With PET-OMat-S (machine-learned potential), we obtain for Ag12Sn3Sb (Pmm2, orthorhombic) (+1% strain applied along the [100] axis) an average volume per atom of 19.6 Å3/atom.